Simulation summary

hybrid DFT (HSE06) run on α-quartz SiO2 (P3221), S on O's site next to interstitial O, in its lowest form at each charge (remark: it may have changed its form; not checked against measurements) finished: transition level above the valence band top at -2% biaxial strain in the (001) plane (0/-2) = 5.284 eV